Calculated properties

a 4-layer-thick WSe2 sheet with an AbA-BcB-CaC-AbA stacking arrangement (stacking written from the bottom layer up, anion sites capitalized, field D/ε0 applied normal to the layers, positive toward the top, no relaxation in the field, top vacuum referenced to bottom vacuum after subtracting the applied potential ramp) was studied in r2SCAN+rVV10 (remark: not checked against measurements), where its potential step ΔV under a vertical field of 2 V/nm equals 4295.7 mV.
Within LDA, bilayer MoSSe with the S–S interface (Se–Mo–S/S–Mo–Se) and AbA BcB stacking (stacking written from the bottom layer up, anion sites capitalized, field D/ε0 applied normal to the layers, positive toward the top, no relaxation in the field, top vacuum referenced to bottom vacuum after subtracting the applied potential ramp) (remark: not checked against measurements) is found to have a potential step ΔV under a vertical field of 2 V/nm of 2065.7 mV.